DFT results

Compound & Case & Theory & N–Ti internuclear separation for the bond holding it to the surface before the recoil is applied [Å] & pre-kick mean N-H bond length in the group [Å] & Total Bader charge of the group before recoil [e] & net Bader charge of the kicked nitrogen atom prior to recoil [e] & Mean partial charge from Bader analysis on the titanium attached to it before momentum transfer [e] \\
\hline
TiN (100) (bare starting surface, added hydrogen coverage 22.4 nm⁻²) & recoil ejection of NH3 from the surface, NH$_{3}$ with 1 N-Ti bond to the surface given a translational kick straight out along the normal, its N starting 0.64 Å under the highest atom, in a 0.71 nm² cell at 0 K & r2SCAN & 2.25 & 1.03 & 0.01 & -1.34 & 1.67 \\